Formula  Space group  Case  Theory  Energy relative to the P3m1 ordering with 25% unlike pairs [meV per atom]
TiSiC2  P3m1  P3m1-type order, 38% pairs of dissimilar atoms  SevenNet-l3i5 (machine-learned potential)  24.50
GeSiC2  P6_3mc  -  GFN1-xTB (tight binding)  -8.792